Formula	Space group	System	Theory	Remark	Result
zincblende boron phosphide	-	H_{P} defect, q = -1, S = 1/2, H relaxed off-site, no electron-phonon scattering	HSE06 (partly with r2SCAN force constants) + T-matrix and Boltzmann transport	the same calculation in r2SCAN missed its lab check on dopants that give free carriers; leaves out scattering by the defect's spin or reorientation; rough, as it's largely extrapolated to long waves; from a small supercell, whose images affect the defect strongly	300 K lattice thermal conductivity at a defect density of 1E21 cm-3 53.0 W/(m·K)
iron	Im-3m, #229	diffusion of interstitial B, FM, at the highest saddle point for 3D diffusion, B coordinated by 4 Fe	RPBE	-	shortest B-Fe interatomic distance 1.89 Å; d(B–nearest ideal Fe site) 1.60 Å; site-to-site distance d for the B jump 1.43 Å
amorphous oxide of In and Ga in the atomic ratio 3:1	-	In atom (bonded to 5 O at 2.07 to 2.25 Å), defect-free quenched configuration #7	HSE06 on r2SCAN geometries	such values missed their lab check, which had only other elements; a learned potential made the glass; the sign means little, as η is near 1	QCC C_Q for In-115 202 MHz
hawleyite (cadmium sulfide)	-	Pb_{Cd} defect	r2SCAN with HSE06 band edges	spin-orbit coupling matters here, and is left out	charge-state transition level (2+/1+) referenced to the VBM 0.41 eV; charge-state transition level (2+/1+) under the CBM 1.70 eV; charge-state transition level (1+/0) referenced to the VBM 0.92 eV; charge-state transition level (1+/0) under the CBM 1.19 eV
α-cristobalite SiO2(101) with 4.9 single silanols per nm²	-	reaction O-Ni(C5H5)* + NH3 → O-Ni(NH2)* + CpH (co-reactant's ligand exchange; following O-H* + NiCp2 → O-Ni(C5H5)* + CpH; the grafted Ni is bonded to one O of the surface), 1.63 nm² cell	r2SCAN+rVV10	not checked against measurements	reactant adsorption energy (negative if bound) -1.05 eV; reaction energy after desorption of the gaseous product, relative to the separated reactants 1.40 eV; ΔE_rxn from the separated reactants to the separated products, at the most favourable site found 1.16 eV; E(adsorbed products) − E(separated reactants), before desorption 0.42 eV; desorption energy of the volatile product 0.98 eV
amorphous oxide of In and Zn in the atomic ratio 1:5	-	O atom (bonded to 4 Zn; 3.55 Å from the defect) at an O vacancy holding one H (charge +1; as H on metal; the missing O was bonded to 1 In and 3 Zn; nearest metals Zn at 2.0 Å, Zn at 2.2 Å, In at 2.6 Å, Zn at 2.7 Å and Zn at 3.2 Å)	LAK on r2SCAN geometries	such values missed their lab check; a learned potential made the glass; the sign means little, as η is near 1	¹⁷O quadrupole coupling constant (C_Q) -1.43 MHz
amorphous InGaZnO_x (In/Ga/Zn molar ratio 1/3/6)	-	In atom (bonded to 4 O; 3.96 Å from the defect) at an O vacancy holding two H (charge 0; as two H on metals; the missing O was bonded to 4 Zn; nearest metals Zn at 1.8 Å, Zn at 2.1 Å, Zn at 2.4 Å, Zn at 2.8 Å and Ga at 3.4 Å)	r2SCAN meta-GGA	not checked against measurements; a learned potential made the glass; with the core hole its sign may differ	initial-state In 1s binding energy relative to the average for indium in the defect-free film 0.47 eV; initial-state ΔBE(In 1s) vs. the same atom without the defect 0.16 eV
gaseous SnC2H6S in the saturated vapor over solid Sn3(Me)6S3	-	crystal of discrete molecules, P43212, 4 f.u. per primitive cell	rev-vdW-DF2	this method missed its lab check on differences between like compounds; melting and decomposition are ignored; this method overstates metal-organics' vapor pressures, on average over tenfold; this functional's sublimation energies depend on the pseudopotentials	mole fraction x at the 1 Torr vapor-pressure temperature 2.2e-14
extra nickel atom in fluorosilicate glass (SiOF) with F content of 7%	-	charge q = +2, E_F − E_VBM = E_g/2, mean of the per-cell minimum-energy sites	PBEsol on r2SCAN geometries	not checked against measurements; the glass is a bond-switching model	dissolution energy relative to bulk Ni 5.37 eV; solution energy relative to an isolated Ni atom -0.09 eV
an O vacancy with added F near the interface of orthorhombic HfO2(100) on amorphous SiO2	-	0.7 Å into the orthorhombic HfO2 from interface 1	HISS	one site in one model; a lower state of another sort isn't counted; not checked against measurements	passivation reaction energy with F2 molecules as atom reservoir (exothermic if negative), Fermi level at midgap of orthorhombic HfO2 -4.89 eV; passivation reaction energy (negative if exothermic) from HF, releasing 1/2 H2 (Fermi level at mid-gap of orthorhombic HfO2) -1.85 eV
aqueous [Pt(C3H2O4)(OH)2(H2O)2]	-	octahedral, singlet, ligand bound by 2 carboxyl O; ligand, in any protonation state: malonate	ωB97M-V/SMD//B3LYP-D4 with no outer waters	-	WBI_min(Pt–O_carboxyl) 0.37; largest Wiberg index of the Pt–O bonds to carboxyl donor atoms 0.51; smallest Pt–O(hydroxide) Wiberg bond index (WBI) 0.54; maximum Pt–OH Wiberg bond index 0.63; minimum Pt–water Wiberg bond order 0.27; largest Pt–water Wiberg bond order 0.33
SiO2/GaN (polar faces)	-	Si atom (bonded to 4 O at 1.57 to 2.04 Å; 4.3 Å from the defect's centre; 2.5 Å into the amorphous SiO2 from the interface at the Ga face (0001) of GaN) at an O vacancy with added H (charge +3; 1.6 Å into the amorphous SiO2 from the interface at the Ga face (0001) of GaN) in a stack	PBEsol ΔSCF on HSE06 geometries	atoms' shifts narrowly missed their lab check; one small model of the interface; atoms move off their sites; the passivant doesn't stay bonded at the defect; a final state kept from drawing electrons into an empty level; the frozen core made Si's shifts 12% too large in test molecules	Si 2p XPS peak shift toward higher binding energy from the average position inside the amorphous SiO2 before the defect is introduced 1.63 eV; initial-state component of the Si 2p binding-energy shift, referenced to the average peak position inside the pristine a-SiO2 2.08 eV; core-hole relaxation contribution to the Si 2p chemical shift vs. the defect-free a-SiO2 interior average -0.45 eV
F⁻-induced rupture of the Si–Si bond in the model silicon cluster Si(SiH3)2F-SiH3 in water with NH4⁺ present	-	microsolvated by 3 additional H2O, c(preassociated etchant) = 1 mol/L, associative path	ωB97M-V/SMD//B3LYP-D4	this method missed its lab check; B3LYP-D4 and ωB97M-V disagree, so the saddle may be misplaced	Δ‡G at 25 °C (greatest increase from the reactants or any preceding local minimum) 75.4 kJ/mol; per-bond log10 TST rate (rate in s⁻¹) for 1 M preassociated etchant at T = 25 °C -0.4
2H-tungsten diselenide	-	(O_{Se} + Nb_{W}) complex, 2H phase, experimental lattice parameters, -1 charge state, Cs symmetry	DFT (PBEsol)	-	interatomic distance d_O–W from the defect O, averaged over 2 adjacent W atoms 2.052 Å
amorphous phase of Nb2O5	-	reaction Nb-O + HBr → Nb-Br + H-O of one molecule with one Nb-O bond, at one 2.15 Å bond picked for a low product, with the attacked Nb bonded to 6 O, and the leaving O to 3 Nb at angles of 100° and 103° to the bond, before the molecule comes	r2SCAN+rVV10	a learned potential made the glass	q_Bader(attacked Nb) 2.82 e; net Bader charge on the departing O -1.20 e
bare Cu(111)	-	surface Cu atom (bonded to 9 Cu, and to S of the adsorbate; 0.1 Å above the adsorbate-free surface's top heavy atom; one of 2 alike) beside intact adsorbed Et2S, coverage 1.14 per nm²	r2SCAN+rVV10	-	minimum bond distance r_min(Cu–Cu) 2.49 Å; d_max(Cu–Cu) 2.61 Å; interatomic distance of the Cu-S bond (substrate to adsorbate) 2.29 Å
hydroxylated m-HfO2(-111) (2.3 terminal OH and 2.3 μ-OH per nm²)	-	band of the O-H stretch of weakly hydrogen-bonded OH bonded to Al and Hf (one mode per cell) at the reacting site after the step O-H* + AlEt3 → O-AlEt2* + C2H6, 1.3 nm² supercell	r2SCAN+rVV10	the product may have lower forms	average interatomic distance in the bonds that stretch 0.967 Å; longitudinal Cartesian force constant between the bonded atoms 46.7 eV/Å²; H···C hydrogen-bond length 2.56 Å
the gas-phase reaction Mo(CO)5 + Si(NH2)(OSiH3)3 → MoH(NHSi(OSiH3)3)(CO)5	-	second reactant: a molecular model of an amino group on oxide; surface modeled: silicon oxynitride	ωB97X-D3(BJ)	the path may end in a higher isomer of the product	H–N distance in the product (broken bond) 3.71 Å; MBO of the broken H–N bond in the product 0.02; BO_Mayer(Mo–H) of the new bond in the product 0.69
Zn diffusion along the (11-22)[1-100] symmetric tilt grain boundary in hcp Ru	-	-	DFT (PBEsol)	the same calculation in r2SCAN missed its lab check	segregation energy from the energetically most favorable site in bulk ruthenium (negative if exothermic) -0.36 eV
rutile SnO2	P42/mnm	Ta on Sn's site next to Zn on Sn's site, charge +1, spin 1, about C1 symmetry, nucleus: Sn with 6 O at 2.03 to 2.07 Å, 4.7 Å from the atom with the most spin	DD-PBE0 on HSE06 geometries	-	Voronoi spin population of the atom -0.001 electrons
unpassivated (110) face of rutile-structured TiO2	-	ordered monolayer of the carboxylic acid C19H38O2 (R-COOH → RCOO* + H*, R = octadecyl, H* on a surface anion), coverage 3.49 molecules nm⁻², 2 per surface cell	BEEF-vdW on rev-vdW-DF2 geometries	not checked against measurements; sensitive to the slab's thickness	energy of reaction per attached molecule starting from the unfunctionalised substrate and the gas (negative if downhill) -2.35 eV
F-terminated Si(100)-(2×1) (one F per dimer atom)	-	C atom (in C8H24N4Zr; bonded to 3 H and N; one of 8 alike) of reacted Zr(NMe2)4 (split into C4H12F2N2Zr (with F2 from the slab, with no bond to the surface) and 2 × C2H6N (on Si)), adsorbed at an areal density of 0.85/nm²	r2SCAN on r2SCAN+rVV10 geometries	other products may be lower	Bader charge on C in the ground state 0.39 e; Q_Bader of C (final state, incl. core-hole charge) -0.76 e; number of electrons gained by the adsorbate on core-hole formation from Bader analysis, which overestimates the charge transfer 0.16; range of initial-state C 1s core-level shifts among like atoms (max − min) 0.63 eV
the gas-phase ion-pair formation e⁻ + ZrH(vinyl)3 → ZrH(vinyl)2⁺ + C2H3⁻ + e⁻	-	-	B2GP-PLYP-D3(BJ)//ωB97X-D3(BJ)	not checked against measurements	0 K thermochemical threshold energy 9.07 eV
F-terminated β-Ga2O3(010) (11.6 F/nm²)	-	reaction Ga(en)* + 3 F* → Ga vacancy + GaF3(en)(g) (en = ethylenediamine) at a top Ga atom (originally bonded to 3 F and 2 O), surface unit cell of 1.37 nm²	ωB97M-V//r2SCAN+rVV10	not checked against measurements; the surface is metastable, as it has a lower form	desorption energy of the etching product 6.19 eV
polar orthorhombic (Pca21) HfO2 with K on 6.25% of the cation sites and compensating vacancies on 4.69% of the O sites	-	cell and ions relaxed to zero stress, single Hf30K2O61 SQS cell	r2SCAN+rVV10	the polar phase is strongly distorted	mean Z* of K 1.21 e; mean Z* of Hf 5.12 e; mean Z* of O -2.56 e
4H-silicon carbide	P6_3mc, #186	vanadium substitutional on Si, 4H polytype, -1 charge state, spin-1, cubic (k) Si site, roughly C3v symmetry	PBEsol on HSE06 geometries	-	net unpaired spin on all carbon atoms combined 0.09 electrons; net unpaired spin on all silicon atoms combined 0.21 electrons; net unpaired spin on all vanadium atoms combined 1.70 electrons
interstitial O near the a-ZrO2/a-Al2O3 interface	-	4.4 Å into amorphous ZrO2 from interface 2, bonded to 2 O + 1 Zr at charge +2 and to 3 Zr at charge -2	HSE06 hybrid DFT	one site in one model; the glass itself may hold the carrier; this method missed its lab check	(+2/+1) charge transition level above the VBM of amorphous ZrO2 0.41 eV; E_c − E(+2/+1), amorphous ZrO2 4.65 eV; (+2/+1) charge transition level above the VBM of amorphous Al2O3 0.03 eV; E_c − E(+2/+1), amorphous Al2O3 5.41 eV
the aqueous cleavage of the Si-N bond of SiF2-NH in the ring SiF2NH(SiH2NH)2 (a cluster model of silicon nitride) by water (helped by H3PO4)	-	3 further explicit waters, etchant at 1 mol/L, associative path	r2SCAN-D4/SMD//B3LYP-D4	this method missed its lab check; the change with temperature is unreliable; ωB97M-V's Si-N barriers are far below those from measured etch rates	log10 of the per-bond transition state theory rate in s⁻¹ at 80 °C in 1 M etchant 2.1; log10 of the per-bond transition state theory rate in s⁻¹ at 160 °C in 1 M etchant 4.0
Cu-on-In substitutional defect near the amorphous HfO2/amorphous In3GaZn2O8 heterointerface	-	a-In3GaZn2O8 side, 0.6 Å from interface 2, site with 6 O nearest neighbors	TASK	one site in one model; not converged with the cell's size	defect effective U parameter centered on charge state -1 1.92 eV
2H-molybdenum ditelluride	P6_3/mmc, #194	Au_{i} defect, best-case growth conditions for incorporation, μ_Au = 0 eV with the elemental standard state as zero	r2SCAN+rVV10 with HSE06 band edges	a lower state may be missing; not checked against measurements	E_form at the VBM (q = +1) 1.07 eV; E_form at the VBM (q = 0) 2.06 eV; E_form at the VBM (q = -1) 3.05 eV; defect formation energy at mid-gap 1.67 eV
amorphous InGaZnO_x (In/Ga/Zn molar ratio 1/2/1)	-	O atom (bonded to 2 Ga and 1 Zn; 2.77 Å from the defect) at an O vacancy holding two H (charge 0; as two H on metals; the missing O was bonded to 1 In, 1 Ga and 1 Zn; nearest metals Zn at 1.8 Å, Ga at 2.1 Å, In at 2.6 Å, Ga at 3.1 Å and Ga at 3.2 Å)	LAK on r2SCAN geometries	such values missed their lab check; a learned potential made the glass	¹⁷O quadrupole coupling constant (C_Q) 4.87 MHz
Mn_Sc at the Σ11 (113)[1-10] STGB in L1₂ Al3Sc	-	segregant areal density 1.81 nm^-2	r2SCAN + Landauer transport	this method missed its lab check on pure metals' clean boundaries; what a magnetic solute adds depends strongly on the functional; may not be converged	specific resistance for spin-up electrons 3.34 fΩ m²; spin-down areal resistance 3.37 fΩ m²